Task: estimate the PBEsol result for the band of the symmetric N-H stretch of weakly hydrogen-bonded NH2 bonded to Hf and Si (one mode per cell) at the reacting site before the step N-HfCl2(NH2)* + NH3 → N-HfCl(NH2)2* + HCl (earlier: HfCl4 binds at N-H and loses Cl as HCl, then NH3 replaces the grafted group's Cl with NH2, releasing HCl) on NH2/NH-terminated β-Si3N4(0001) (6.0 NH2 nm⁻², 6.0 NH nm⁻²) (1.5 nm² cell).
Answer: d_avg of the bonds involved in the stretching mode 1.024 Å

Task: estimate the PBEsol result for the band of the symmetric Mo-O stretch of O bonded to Mo and Ni (one mode per cell) at the reacting site after the step MoO2Cl2 → MoO2Cl* + Cl* on clean Ni(111) (0.8 nm² cell) (remark: the product may have lower forms).
Answer: d_avg of the bonds involved in the stretching mode 1.757 Å

Q: What does PBEsol give for the band of the C-C stretch of CH bonded to two C and Ir (mixed with the bend of CH bonded to two C and Ir; the lower in wavenumber of 2 such; one mode per cell) at the reacting site after the step RuCp2 → Ru(C5H5)* + C5H5* on (2×2)-O/Ir(111), 0.25 ML in fcc hollow sites (1.0 nm² cell) (remark: the product may have lower forms)?
A: The d_avg of the bonds involved in the stretching mode is 1.476 Å.

Q: What does rev-vdW-DF2 give for the band of the Si-O stretch of OH bonded to Si (the lower in wavenumber of 2 such; one mode per cell) at the reacting site before the step O-H* + O-Si(nPr)Cl2* → (O)2Si(nPr)Cl* + HCl (earlier: Si(nPr)Cl3 binds at O-H and loses Cl as HCl) on amorphous SiO2 with 4.1 OH per nm² (1.5 nm² cell) (remark: one small patch, and a learned potential made the glass)?
A: The d_avg of the bonds involved in the stretching mode is 1.643 Å.